DFT results

When Ca2Au3Ga6 (P-62m) is calculated with r²SCAN, the colour CIELAB (L*) is 81, the colour CIELAB (a*) is 2, the colour CIELAB (b*) is 2 and the colour CIELAB (C*) is 3. We ran r2SCAN+rVV10 on In2Bi (P63/mmc) and found that its colour CIELAB (L*) is 90, its colour CIELAB (a*) is 0.00, its colour CIELAB (b*) is -2 and its colour CIELAB (C*) is 2. When Sc2HfIr (Cmcm) is calculated with r²SCAN, the colour CIELAB (L*) is 77, the colour CIELAB (a*) is -2, the colour CIELAB (b*) is 6 and the colour CIELAB (C*) is 6. We ran r²SCAN on La5Pt4Au (Immm) and found that its colour CIELAB (L*) is 91, its colour CIELAB (a*) is -15, its colour CIELAB (b*) is 62 and its colour CIELAB (C*) is 64. When Hf3ZnO (Cmcm) is calculated with r²SCAN, the colour CIELAB (L*) is 74, the colour CIELAB (a*) is 1, the colour CIELAB (b*) is 0.00 and the colour CIELAB (C*) is 1. When AgZn2Ga (R3m) is calculated with r²SCAN, the colour CIELAB (L*) is 91, the colour CIELAB (a*) is 0.00, the colour CIELAB (b*) is -2 and the colour CIELAB (C*) is 2. When CaLaSn4 (Cmcm) is calculated with r²SCAN, the colour CIELAB (L*) is 83, the colour CIELAB (a*) is 2, the colour CIELAB (b*) is 2 and the colour CIELAB (C*) is 2. When AgTa3S6 (P63/mcm) is calculated with r²SCAN, the colour CIELAB (L*) is 59, the colour CIELAB (a*) is -1, the colour CIELAB (b*) is -6 and the colour CIELAB (C*) is 6. When PtAgZn2 (P4/mmm) is calculated with r²SCAN, the colour CIELAB (L*) is 79, the colour CIELAB (a*) is 7, the colour CIELAB (b*) is 7 and the colour CIELAB (C*) is 10. When HfNbAl2 (P4/mmm) is calculated with r²SCAN, the colour CIELAB (L*) is 75, the colour CIELAB (a*) is 6, the colour CIELAB (b*) is 2 and the colour CIELAB (C*) is 6. When Ni2PtSb6 (P-31m) is calculated with r²SCAN, the colour CIELAB (L*) is 86, the colour CIELAB (a*) is -2, the colour CIELAB (b*) is -1 and the colour CIELAB (C*) is 2. We ran r²SCAN on BaPt5Ga3 (Cmcm) and found that its colour CIELAB (L*) is 79, its colour CIELAB (a*) is -1, its colour CIELAB (b*) is 2 and its colour CIELAB (C*) is 2. We ran r²SCAN on Hf2PdSb3 (P-4m2) and found that its colour CIELAB (L*) is 75, its colour CIELAB (a*) is 5, its colour CIELAB (b*) is 6 and its colour CIELAB (C*) is 8. We ran r²SCAN on RhAu2Zn8 (C2/m) and found that its colour CIELAB (L*) is 87, its colour CIELAB (a*) is 0.00, its colour CIELAB (b*) is 12 and its colour CIELAB (C*) is 12. When Y2IrPdGa4 (Amm2) is calculated with r²SCAN, the colour CIELAB (L*) is 76, the colour CIELAB (a*) is -1, the colour CIELAB (b*) is 7 and the colour CIELAB (C*) is 7. When Gd2Co17 (R-3m) is calculated with r²SCAN, the colour CIELAB (L*) is 80, the colour CIELAB (a*) is 1, the colour CIELAB (b*) is -3 and the colour CIELAB (C*) is 4.